Computed values

At the DFT (PBE) level, Zn substituting for Ag (next to 6 Br) in Ag4Br3Cl (space group Pm-3m) (1 in 16) shows a ΔE$_{sub}$ of 0.3 eV.